Simulation summary

Crystal  Space group  Functional  net magnetic moment μ [μB/atom]
Y6MnSn2  P-62m  DFT (r2SCAN)  0.0